Computed values

GeSiN2O [P21] (+1.5% biaxial strain in (100), no Poisson relaxation) was studied in r2SCAN meta-GGA (remark: doubtful), where its hole mass (harmonic mean over directions) equals 4.591 m_e.

Within SevenNet-0 (machine-learned potential), Pt2SiGe [Pmc21] is found to have an energy of formation of -0.58 eV/atom.

Within HSE06 hybrid DFT, calcium hafnium sulfide (CaHfS3) [P3m1] (lattice fixed to that of SrHfS3) is found to have a calculated smallest direct gap of 2.332 eV.

SnSi2O6 [C2] (biaxially strained by +0.75% in the (001) plane) was studied in rigid-ion Morse (force field), where its energy relative to the unstrained cell equals 0.287 meV/atom and its mean in-plane stress, positive in tension equals 0.422 GPa.